DFT results

r2SCAN meta-GGA run on Sr2La2MgTi3O12 (space group P21/c) finished: energy separation between the two highest valence bands = 0.00 eV
r2SCAN+rVV10 run on C4H7N3O4S (space group P21/c) finished: energy separation between the two highest valence bands = 0.00 eV
r2SCAN+rVV10 run on C12H21NO4 (space group P1) finished: energy separation between the two highest valence bands = 0.06 eV
r2SCAN+rVV10 run on C23H27N3O3S (space group P1) finished: energy separation between the two highest valence bands = 0.16 eV
r2SCAN+rVV10 run on CsBaP3 (space group C2/m) finished: energy separation between the two highest valence bands = 1.08 eV
r2SCAN meta-GGA run on strontium selenate (space group I41/amd) finished: energy separation between the two highest valence bands = 0.00 eV
r2SCAN+rVV10 run on C8H3F2NO (space group P212121) finished: energy separation between the two highest valence bands = 0.00 eV
r2SCAN+rVV10 run on Rb2TlVSe4 (space group I-42m) finished: energy separation between the two highest valence bands = 0.03 eV
r2SCAN meta-GGA run on gamma-trizinc bis(orthophosphate) finished: energy separation between the two highest valence bands = 0.11 eV
r2SCAN meta-GGA run on CsTb(CO3)2 (space group C2/c) finished: energy separation between the two highest valence bands = 0.14 eV
r2SCAN meta-GGA run on Y6ZnGe2S14 (space group P3) finished: energy separation between the two highest valence bands = 0.00 eV
r2SCAN meta-GGA run on Y3AgO6 (space group P-1) finished: energy separation between the two highest valence bands = 0.15 eV